surface of dried amorphous SiO$_{2}$, with exposed Si atoms under strain and 1.4 free OH per square nanometre, C atom (bonded to 3 H and C; one of 3 alike) of intact adsorbed (3-aminopropyl)triethoxysilane, 0.69 nm⁻² coverage by PBEsol ΔSCF on r2SCAN+rVV10 geometries (remark: not checked against measurements; one small patch, and a learned potential made the glass; the surface is metastable, as it has a lower form) => core-level C 1s binding-energy shift (relative to C bonded to 3 H and C in gaseous APTES) 0.58 eV
β-Si3N4(0001) with 6.0 NH2 and 6.0 NH per nm², C atom (in a molecule with no bond to the surface; bonded to 3 H and C; one of 6 alike) of intact adsorbed W(NtBu)2(NMe2)2, coverage 0.67 per nm² by HSE06 ΔSCF on r2SCAN+rVV10 geometries (remark: not checked against measurements) => core-level C 1s binding-energy shift (relative to C bonded to 3 H and C in gaseous W(NtBu)2(NMe2)2) -0.77 eV
OH-covered 4H-SiC (0001) face (one OH per topmost silicon atom), C atom (bonded to 3 H and Al; one of 3 alike) of intact adsorbed AlMe3, 1.02 nm⁻² coverage by PBEsol ΔSCF on r2SCAN+rVV10 geometries (remark: not checked against measurements; an idealized termination) => chemical shift of the carbon 1s binding energy relative to carbon bound to 3 H and Al in vapour-phase trimethylaluminium -1.85 eV
0.25 ML O(hcp)/Ru(0001)-(2×2), C atom (bonded to H and 2 C, and to Ru of the surface; one of 4 alike) of intact adsorbed benzaldehyde, 0.99 nm⁻² coverage by r2SCAN ΔSCF on r2SCAN+rVV10 geometries (remark: not checked against measurements; a bond of the surface opens) => core-level C 1s binding-energy shift (relative to C bonded to H and 2 C in gaseous benzaldehyde, a mean over 4 such atoms, after adding the adsorbate-free surface's work function) -1.60 eV, initial-state part of the C 1s shift (relative to C bonded to H and 2 C in gaseous benzaldehyde, a mean over 4 such atoms, after adding the adsorbate-free surface's work function) 1.14 eV, final-state (screening) part of the C 1s shift (relative to C bonded to H and 2 C in gaseous benzaldehyde, a mean over 4 such atoms, after adding the adsorbate-free surface's work function) -2.74 eV
pristine copper (111) substrate, C atom (in C10H14CuO4; bonded to H and 2 C, and to Cu of the surface) of the adsorbed product of the step Cu(acac)2 → Cu(acac)* + acac*, 1.14 nm⁻² coverage by PBEsol ΔSCF on r2SCAN+rVV10 geometries (remark: not checked against measurements; the product may have lower forms) => E$_{B}$(C 1s) + Φ(adsorbate-free surface) − E$_{B}$(C 1s of C bonded to 4 H in gas-phase CH$_{4}$) -2.02 eV
hydroxylated monoclinic ZrO$_{2}$(-111) surface (4.5 bridging OH/nm²), C atom (in C9H17N2O3Zr; bonded to H, 2 C and Zr; one of 5 alike) of the adsorbed product of the step O-Zr(C5H5)(NMe2)2* + O3 → O-Zr(C5H5)(NMe2)(NMeCH2-OOOH)* (earlier: ZrCp(NMe2)3 binds at O-H and loses NMe2 as HNMe2), 0.75 nm⁻² coverage by r2SCAN ΔSCF on r2SCAN+rVV10 geometries (remark: not checked against measurements; the product may have lower forms) => carbon 1s core-level binding-energy shift relative to carbon bonded to H, 2 carbon and Zr in gaseous cyclopentadienyltris(dimethylamino)zirconium -0.69 eV, initial-state part of the C 1s shift (relative to C bonded to H, 2 C and Zr in gaseous ZrCp(NMe2)3) 0.20 eV, final-state (screening) part of the C 1s shift (relative to C bonded to H, 2 C and Zr in gaseous ZrCp(NMe2)3) -0.89 eV
a-HfO$_{2}$ with OH coverage of 6.7 nm⁻², C atom (in C6H16HfN2; bonded to 3 H and N; one of 2 alike) of the adsorbed product of the step O-H* + O-Hf(NEtMe)3* → (O)2Hf(NEtMe)2* + HNEtMe (earlier: Hf(NEtMe)4 binds at O-H and loses NEtMe as HNEtMe), 0.84 nm⁻² coverage by HSE06 ΔSCF on r2SCAN+rVV10 geometries (remark: not checked against measurements; one small patch, and a learned potential made the glass; the product may have lower forms) => C 1s binding-energy shift relative to gas-phase Hf(NEtMe)4 (C bonded to 3 H and N), averaged over 4 atoms of this kind -0.93 eV
bare Mo(110), C atom (bonded to H, 2 C and Mg, and to Mo of the surface; one of 2 alike) of intact adsorbed MgCp2, coverage 0.89 per nm² by RPBE ΔSCF on r2SCAN+rVV10 geometries (remark: not checked against measurements; partly dissociated, with a bond stretched by over 18%) => core-level C 1s binding-energy shift (relative to C bonded to H, 2 C and Mg in gaseous MgCp2, after adding the adsorbate-free surface's work function) -1.16 eV
bare W(110), C atom (in C4H10AlO; bonded to 3 H and C; one of 2 alike) of the adsorbed product of the step AlMe2(OiPr) → AlMe(OiPr)* + Me*, coverage 0.88 per nm² by RPBE ΔSCF on r2SCAN+rVV10 geometries (remark: not checked against measurements; the product may have lower forms) => core-level C 1s binding-energy shift (relative to C bonded to 3 H and C in gaseous AlMe2(OiPr), after adding the adsorbate-free surface's work function) -0.57 eV
a-Al$_{2}$O$_{3}$ with OH coverage of 7.2 nm⁻², C atom (in C2H6In; bonded to 3 H and In; C-In 2.14 Å) of the adsorbed product of the step O-H* + InMe3 → O-InMe2* + CH4, 0.90 nm⁻² coverage by PBEsol ΔSCF on r2SCAN+rVV10 geometries (remark: not checked against measurements; one small patch, and a learned potential made the glass; the surface is metastable, as it has a lower form; the product may have lower forms) => C 1s core-level shift relative to C bonded to 3 H and In in gas-phase InMe3 -0.60 eV
SiO$_{2}$ on the basal planes of 4H-SiC, C atom (bonded to 1 H at 1.08 Å and 3 Si at 1.89 to 2.13 Å; 3.1 Å from the defect's centre; 0.5 Å into the amorphous SiO2 from the interface at the Si face (0001) of 4H-SiC) at interstitial H (charge -1; 0.6 Å into the amorphous SiO2 from the interface at the Si face (0001) of 4H-SiC) in a stack by PBEsol ΔSCF on HSE06 geometries (remark: atoms' shifts narrowly missed their lab check; one small model of the interface; atoms move off their sites) => C 1s binding energy shift with respect to the same atom without the defect -1.66 eV, C 1s binding-energy shift excluding final-state screening, vs. the same atom with no defect -1.76 eV, core-hole screening contribution to the C 1s shift with respect to the same atom in the absence of the defect 0.10 eV
bare Ge(100) slab with p(2×2) dimer buckling, C atom (in C4H10N; bonded to 3 H and C; one of 2 alike) of the adsorbed product of the step SiH2(NEt2)2 → SiH2(NEt2)* + NEt2*, 0.78 nm⁻² coverage by HSE06 ΔSCF on r2SCAN+rVV10 geometries (remark: not checked against measurements; the product may have lower forms) => ΔE$_{B}$(C 1s) versus C bonded to 3 H and C in H2Si(NEt2)2 vapour -0.62 eV
AlN(0001) surface with three F atoms per four surface Al atoms, C atom (bonded to 3 H and N; C-N 1.52 Å) of intact adsorbed SiMe3(NMe2), 1.00 nm⁻² coverage by HSE06 ΔSCF on r2SCAN+rVV10 geometries (remark: not checked against measurements; the slab has an unscreened polarization field; a bond of the surface opens) => shift in carbon 1s binding energy from its value for C bonded to 3 H and one N in N,N-dimethyltrimethylsilylamine vapour -0.22 eV
fluorinated anatase TiO$_{2}$ (101), terminal F density 5.2 nm⁻², bridging F density 5.2 nm⁻², C atom (bonded to H, N and C; one of 2 alike) of intact adsorbed pyridine, 0.86 nm⁻² coverage by HSE06 ΔSCF on r2SCAN+rVV10 geometries (remark: not checked against measurements) => C 1s binding energy shift with respect to C bonded to H, N and C in pyridine vapor 0.90 eV
Si0.5Ge0.5(100), with OH on each dimer's Si and H on its Ge, on alternate sides of the row, C atom (in C5H8O2; bonded to 3 H and C; one of 2 alike) of reacted acetylacetone (enol) (inserted into a surface Ge-Si bond), coverage 0.82 per nm² by HSE06 ΔSCF on r2SCAN+rVV10 geometries (remark: not checked against measurements; one random arrangement of the alloy; other products may be lower) => C 1s chemical shift relative to C bonded to 3 H and C in gas-phase Hacac, mean of 2 such atoms -2.22 eV
clean C54-TiSi$_{2}$(001) slab, C atom (bonded to 3 H and N; C-N 1.45 Å; one of 4 alike) of intact adsorbed Sn(NMe2)4, 0.64 nm⁻² coverage by RPBE ΔSCF on r2SCAN+rVV10 geometries (remark: not checked against measurements; the thin slab distorts; the surface is metastable, as it has a lower form; partly dissociated, with a bond stretched by over 18%; at best metastable, as a reacted form is lower; the hole is probably overscreened in this small cell; a charge-transfer final state, so the main line may lie higher) => vacuum-referenced C 1s binding-energy shift (using the adsorbate-free surface work function) relative to C bonded to 3 H and N in gaseous Sn(NMe2)4 -1.42 eV
clean (111) facet of bixbyite-structured In$_{2}$O$_{3}$, C atom (bonded to 3 H and C) of intact adsorbed EtOH, 0.56 nm⁻² coverage by r2SCAN ΔSCF on r2SCAN+rVV10 geometries (remark: not checked against measurements) => C 1s XPS binding-energy shift relative to C bonded to 3 H and C in ethanol vapor -0.19 eV, initial-state part of the C 1s shift (relative to C bonded to 3 H and C in gaseous EtOH) 1.15 eV, final-state (screening) part of the C 1s shift (relative to C bonded to 3 H and C in gaseous EtOH) -1.34 eV
Si(100)-(2×1), with one Cl on each dimer atom, C atom (in C8H24N4Zr; bonded to 3 H and N; one of 8 alike) of reacted Zr(NMe2)4 (split into C6H18ClN3Zr (with Cl from the slab, with no bond to the surface) and C2H6N (on Si)), coverage 0.85 per nm² by HSE06 ΔSCF on r2SCAN+rVV10 geometries (remark: not checked against measurements; other products may be lower) => C 1s CLS relative to gas-phase Zr(NMe2)4 reference (C bonded to 3 H and N, mean over 8 atoms) 0.09 eV
hydroxylated hexagonal La$_{2}$O$_{3}$(0001) surface at a coverage of 10.0 OH nm⁻², C atom (in C6H18N3Ta; bonded to 3 H and N; one of 6 alike) of the adsorbed product of the step O-H* + O-Ta(NMe2)4* → (O)2Ta(NMe2)3* + HNMe2 (earlier: Ta(NMe2)5 binds at O-H and loses NMe2 as HNMe2), 0.83 nm⁻² coverage by HSE06 ΔSCF on r2SCAN+rVV10 geometries (remark: not checked against measurements; one of several forms of this termination; the surface is metastable, as it has a lower form; the product may have lower forms; a little less sure, as it converged slowly) => C 1s core-level shift vs. C bonded to 3 H and N in gas-phase Ta(NMe2)5 -1.59 eV
p(2×2)-O/Pt(111) (0.25 ML, fcc hollow), C atom (in C9H15Pt; bonded to H, 2 C and Pt, and to Pt of the surface) of the adsorbed product of the step Pt(MeCp)Me3 → C9H15Pt* + H* (Pt(MeCp)Me3 dissociates at a C-H bond of the ring's methyl), 0.94 nm⁻² coverage by r2SCAN ΔSCF on r2SCAN+rVV10 geometries (remark: not checked against measurements; the program warned about the relaxation's electronic state; the product may have lower forms) => core-level C 1s binding-energy shift (relative to C bonded to H, 2 C and Pt in gaseous Pt(MeCp)Me3, C-C 1.43 Å, C-Pt 2.33 Å, after adding the adsorbate-free surface's work function) 0.00 eV, initial-state part of the C 1s shift (relative to C bonded to H, 2 C and Pt in gaseous Pt(MeCp)Me3, C-C 1.43 Å, C-Pt 2.33 Å, after adding the adsorbate-free surface's work function) 2.15 eV, final-state (screening) part of the C 1s shift (relative to C bonded to H, 2 C and Pt in gaseous Pt(MeCp)Me3, C-C 1.43 Å, C-Pt 2.33 Å, after adding the adsorbate-free surface's work function) -2.15 eV
clean (110) surface of RuAl, C atom (bonded to 2 C, and to Ru of the surface) of intact adsorbed dicobalt hexacarbonyl tert-butylacetylene, 1.00 nm⁻² coverage by r2SCAN ΔSCF on r2SCAN+rVV10 geometries (remark: not checked against measurements; partly dissociated, with a bond stretched by over 18%; at best metastable, as a reacted form is lower) => core-level C 1s binding-energy shift (relative to C bonded to 2 C and 2 Co in gaseous CCTBA, after adding the adsorbate-free surface's work function) -1.84 eV, initial-state part of the C 1s shift (relative to C bonded to 2 C and 2 Co in gaseous CCTBA, after adding the adsorbate-free surface's work function) 0.79 eV, final-state (screening) part of the C 1s shift (relative to C bonded to 2 C and 2 Co in gaseous CCTBA, after adding the adsorbate-free surface's work function) -2.63 eV
bare GaAs(110), C atom (in C6H18HfN3; bonded to 3 H and N; one of 6 alike) of the adsorbed product of the step Hf(NMe2)4 → Hf(NMe2)3* + NMe2*, coverage 0.74 per nm² by r2SCAN ΔSCF on r2SCAN+rVV10 geometries (remark: not checked against measurements; the product may have lower forms) => C 1s core-level shift (CLS) vs. C bonded to 3 H and N in gas-phase TDMAH, averaged over 8 such atoms -0.26 eV, initial-state part of the C 1s shift relative to C bonded to 3 H and N in gaseous Hf(NMe2)4, a mean over 8 such atoms 1.45 eV, final-state (screening) contribution to the C 1s core-level shift relative to C bonded to 3 H and N in gaseous Hf(NMe2)4, a mean over 8 such atoms -1.71 eV
ordered Hf$_{0.5}$Zr$_{0.5}$O$_{2}$ (Pc), substitutional Sr impurity at the Hf site complexed with a substitutional C impurity at the O site (Sr$_{Hf}$–C$_{O}$), polar orthorhombic phase, Hf and Zr in alternate (001) planes, charge -2, on the O site with 2 Hf at 2.12 to 2.24 Å and 2 Zr at 2.15 to 2.26 Å, atom: C with 1 O at 1.56 Å, 2 Zr at 2.10 to 2.32 Å, 1 Hf at 2.11 Å and 1 Sr at 2.54 Å, part of the defect by HSE06 ΔSCF on r2SCAN geometries (remark: such values missed their lab check) => C 1s XPS chemical shift vs. C on the O site (q = -2) 2.31 eV
bare Ta(110), C atom (in CH3; bonded to 3 H, and to 3 Ta of the surface) of reacted Pt(MeCp)Me3 (split into C8H13Pt (on Ta) and CH3 (on Ta)), coverage 0.81 per nm² by RPBE ΔSCF on r2SCAN+rVV10 geometries (remark: not checked against measurements; other products may be lower) => C 1s XPS chemical shift vs. C bonded to 3 H and Pt in gas-phase (MeCp)PtMe3 (adsorbate-free surface work function added) -0.56 eV
clean β-Ga$_{2}$O$_{3}$(010) surface, C atom (in C2H6Al; bonded to 3 H and Al, and to Ga of the surface) of reacted AlMe3 (split into C2H6Al (on Ga and O) and CH3 (on Ga)), 0.73 nm⁻² coverage by HSE06 ΔSCF on r2SCAN+rVV10 geometries (remark: not checked against measurements; the surface is metastable, as it has a lower form; other products may be lower) => chemical shift of the carbon 1s binding energy relative to carbon bound to 3 H and Al in vapour-phase trimethylaluminium 1.19 eV